Computed values

Bi<sub>3</sub>SbTe<sub>6</sub> (#8), 2D sheet, 1 ML | rVV10 | cleaving energy: 0.42 J m⁻²